DFT results

Crystal; Space group; Case; Functional; Remark; Result
Cd2Au2YMg; P-3m1; -; DFT-HSE06; without LO-TO splitting; highest zone-center phonon frequency 227 cm⁻¹
WB4 (tungsten tetraboride); P63/mmc; -; DFT-PBEsol; -; formation energy -0.27 eV per atom
AuIrBa2N; P4/mmm; -; SevenNet-0 (machine-learned potential); -; bulk modulus 46 GPa
NbW3C4; Amm2; -; DFT-HSE06; -; formation energy -0.20 eV per atom
BiY2KO6; R3; at p = 8 GPa; DFT-PBEsol; -; static dielectric constant 11.2
GaPtYCa; Amm2; -; DFT-HSE06; -; bulk modulus 63 GPa
CdZnRh10; I4/mmm; -; r2SCAN+D3(BJ)-ATM; -; density of states within about 0.4 eV of the Fermi level 1.185 states/eV per atom
Ba2Pd3; Immm; on the lattice of Sr2Pd3; DFT-PBEsol; -; "mean distance to the nearest neighbour 2.833 Å; mean distance from the Ba site to its 15 nearest neighbours 3.393 Å"
chalcopyrite magnesium silicon nitride; -; -; GAM; -; volume 10.7 Å³ per atom
IrCo3Nb4; I4/mmm; uniaxially strained by -1.5% along [110]; DFT-PBEsol; -; "density of states within about 0.2 eV of the Fermi level 0.947 states/eV per atom; energy relative to the unstrained cell 0.808 meV/atom; uniaxial stress, positive in tension -1.205 GPa"
NaCN (sodium cyanide); Pnma; -; DFT-HSE06; doubtful: two programs disagree under PBEsol; "lattice constant a 9.807 Å; lattice constant c 7.583 Å"
SnCu8Si; P4/m; -; MACE-MPA-0 (machine-learned potential); -; "shear modulus (Hill average) 38.55 GPa; Young's modulus (Hill average) 105.0 GPa; highest zone-centre vibration of the computed cell 276.5 cm⁻¹; energy of mixing from Cu4Si and Cu4Sn in the I4/m structure 4.335 meV/atom; Poisson's ratio (Hill average) 0.362; longitudinal speed of sound in a polycrystal 4.595 km/s"
GaCuSeS; Cc; -; DFT (LDA); -; bulk modulus 88 GPa
Ga5AsSb4; I-4m2; -; PET-MAD-S 1.6 (machine-learned potential); -; formation energy -0.26 eV per atom
Y4AsP2Te; Cmmm; -; DFT-HSE06; -; bulk modulus 83 GPa
B5N2P2As; I-4m2; -; GFN1-xTB (tight binding); -; volume 9.7 Å³ per atom
Cd2Cs2SSe2; C2/m; biaxial ε∥ = +2%, (100) plane; DFT-r2SCAN; -; "energy relative to the unstrained cell 3.088 meV/atom; mean in-plane stress, positive in tension 0.717 GPa"
Al2Ga3BAs6; P3m1; biaxial ε∥ = +1.6%, (0001) plane; PET-OMAD-S (machine-learned potential); -; lowest optical phonon at the zone centre (negative if imaginary) 39.41 cm⁻¹
L12 SnPt3; -; +1% (111) biaxial strain, out-of-plane dimension fixed; DFT-r2SCAN; -; "mean distance to the nearest neighbour 2.856 Å; shortest distance from Pt to its first shell of neighbours 2.856 Å; longest distance from Pt to its first shell of neighbours 2.875 Å"
Os3As2; P-3m1; -; PET-OMat-S (machine-learned potential); -; volume 15.9 Å³ per atom
stannite-type HgCu2GeS4; -; -; vdW-DF-C09; -; lowest optical phonon at the zone centre (negative if imaginary) 42.48 cm⁻¹
vanadium dioxide(R); -; at p = 4.5 GPa; DFT (LDA); -; net magnetic moment 0.30 μB per atom
AgYSrSeTe2; Cmcm; -; DFT-r2SCAN; -; volume 29.1 Å³ per atom
TlBaO6I; P312; -; DFT-r2SCAN; without LO-TO splitting; highest zone-center phonon frequency 687 cm⁻¹
MgLiCsS2; I-4m2; -; MACE-MPA-0+D3(BJ) (machine-learned potential); -; bulk modulus 25 GPa
zinc-blende boron phosphide; -; uniaxially strained by -2% along [110]; PET-MAD-S 1.6 (machine-learned potential); -; "energy relative to the unstrained cell 5.527 meV/atom; uniaxial stress, positive in tension -7.760 GPa"
Bi2Ba2O2Te2S; C2/m; -; DFT-HSE06; -; formation energy -1.52 eV per atom
Mo2WTaP4; Fmm2; -; DFT-PBEsol; -; "density of states within about 0.2 eV of the Fermi level 0.404 states/eV per atom; shear modulus (Hill average) 142.4 GPa; Young's modulus (Hill average) 355.8 GPa; Poisson's ratio (Hill average) 0.249; longitudinal speed of sound in a polycrystal 6.609 km/s; transverse speed of sound in a polycrystal 3.821 km/s"
MoNbVP3; R3; biaxial ε∥ = -0.8%, (0001) plane; DFT-HSE06; -; calculated band gap 0.00 eV
Al2BeSe4; I-4; -; DFT-r2SCAN; -; volume 22.4 Å³ per atom
AuLuF6; R-3; -; DFT-PBEsol; -; formation energy -2.33 eV per atom
Mg2TaN3; C2/c; -; rev-vdW-DF2; doubtful: it includes the strain energy of another functional's geometry; formation energy -1.30 eV per atom